First-principles data

At the r²SCAN+rVV10 level, the reaction Al(CH3)3(g) → Al(CH3)2* + CH3* (dissociative adsorption; Al(CH3)2 goes to the N rest atom and CH3 to the In adatom) at an adatom and the nearest rest atom (bare In and bare N) on bare InN(000-1)-2×2 surface with In adatoms (cell cross-section 1.30 nm² parallel to the surface) shows a Al-N distance at the transition state (a bond that the reaction forms) of 1.89 Å, a C-In distance at the transition state (a bond that the reaction forms) of 2.51 Å, a Al-C distance at the transition state (a bond that the reaction breaks) of 2.12 Å and a lower bound on the transition state's imaginary frequency of 152 cm-1.